triclinic Ni2RuSe4 [P-1] / r2SCAN / Im ε_inter at ħω = 0.5 eV 45 / Im ε_inter at ħω = 0.75 eV 35 / Im ε_inter at ħω = 1 eV 30 / Im ε_inter at ħω = 1.25 eV 27 / Im ε_inter at ħω = 1.5 eV 23 / Im ε_inter at ħω = 2 eV 19
tetragonal CsAgCdTe2 [I-4m2] / r2SCAN+rVV10 shifted to the HSE06 gap / ordinary index no at 589 nm (E ⊥ c) 2.87 / refractive index for 589 nm light polarised parallel to the c-axis 2.95